With r2SCAN ΔSCF on r2SCAN+rVV10 geometries, we obtain for an F atom (in F3S, which has no bond to the surface; bonded to S; F-S 1.57 Å; one of 2 alike) of reacted SF6 (split into F3S (with no bond to the surface), F (on In), F (on As) and F (on Ga)) on bare In0.5Ga0.5As(110) (coverage 0.69 per nm²) (remark: not checked against measurements; the alloy is an ordered stand-in; other products may be lower) an initial-state contribution to the fluorine 1s chemical shift from fluorine bonded to sulfur in SF₆ vapour of 0.61 eV.
With r2SCAN ΔSCF on r2SCAN+rVV10 geometries, we obtain for an F atom (in ClF2; bonded to Cl, and to In of the surface) of reacted ClF3 (split into ClF2 (on In and O) and F (on Zn)) on bare non-crystalline InGaZnO₄ (adsorbed at an areal density of 0.86/nm²) (remark: not checked against measurements; one small patch, and a learned potential made the glass; other products may be lower) an initial-state F 1s core-level shift vs. F bonded to Cl in gas-phase ClF₃, averaged over 3 such atoms of -0.40 eV.
With r2SCAN ΔSCF on r2SCAN+rVV10 geometries, we obtain for an F atom (bonded to 3 La of the surface) of reacted F2 (split into 2 × F (on La)) on clean (0001) surface of hexagonal La₂O₃ (adsorbed at an areal density of 0.83/nm²) (remark: not checked against measurements; other products may be lower) an initial-state (IS) contribution to the F 1s core-electron binding energy (CEBE) shift from F bound to another F atom in gaseous F₂ of -5.54 eV.
With r2SCAN ΔSCF on r2SCAN+rVV10 geometries, we obtain for an F atom (in a molecule with no bond to the surface; bonded to S; F-S 1.55 Å; one of 2 alike) of intact adsorbed SF4 on amorphous Al₂O₃ surface with OH at an areal density of 7.2 nm⁻² (adsorbed at an areal density of 0.90/nm²) (remark: not checked against measurements; one small patch, and a learned potential made the glass; the surface is metastable, as it has a lower form; partly dissociated, with a bond stretched by over 18%; at best metastable, as a reacted form is lower) an initial-state part of the F 1s shift (relative to F bonded to S in gaseous SF4, F-S 1.56 Å) of 0.93 eV.
Calculations on an F atom (in FN; bonded to N) of reacted NF3 (split into FN (on Ge and Si), F (on Si) and F (on Ge)) on bare Si0.5Ge0.5(100), with buckled dimers (p(2×2)) (coverage 0.82 per nm²) with r2SCAN ΔSCF on r2SCAN+rVV10 geometries (remark: not checked against measurements; one random arrangement of the alloy; other products may be lower) yield an initial-state contribution to the fluorine 1s chemical shift from fluorine bonded to nitrogen in NF₃ vapour of -1.64 eV.